Calculated properties

Within BEEF-vdW, the SrZnSn<sub>2</sub>(010) surface in P2<sub>1</sub>/m (6.8 Å film) is found to have a density of states within about 0.2 eV of the Fermi energy of 0.607 states/eV per atom.